First-principles data

Ta10Al6B (space group P-31m) / r²SCAN / density 11.89 g/cm^3 / decomposition energy ΔEd (compound minus competing phases) 31 meV atom⁻¹ / crystal binding energy relative to isolated atoms 6.66 eV atom⁻¹ / density of states at the Fermi energy 0.59 per eV per atom
A15 AuNb3 / r²SCAN / absolute ratio of negative- to positive-Grüneisen mode contributions to thermal expansion at room temperature, calculated with r²SCAN 0.00 % / r2SCAN full-QHA average linear CTE at room temperature 8.6 ppm/K / isochoric thermal pressure coefficient with all vibrational modes fully excited (r2SCAN) 4.71 MPa/K